First-principles data

Si(001)-2×1 without spectator adsorbates, band of the bend of GeH bonded to three Si (2 modes per cell) at the reacting site before the step H* + H* → H2(g) (at the two atoms of one dimer (Si-H and Ge-H)), A_cell = 2.4 nm²
functional: r2SCAN+rVV10
intensity-weighted band centre (harmonic): 564 1/cm
harmonic wavenumber with deuterium substituted for hydrogen: 403 1/cm

α-cristobalite SiO2(101) surface with 4.9 single silanol groups per nm², band of the bend of OH bonded to Si (mixed with the motion of the slab's own bonds; the higher in wavenumber of 2 such; one mode per cell) at the reacting site before the step O-H* + Si(nPr)Cl3 → O-Si(nPr)Cl2* + HCl, A_cell = 1.6 nm²
functional: DFT (PBEsol)
remark: such values missed their lab check in r2SCAN+rVV10
harmonic normal-mode frequency: 990 1/cm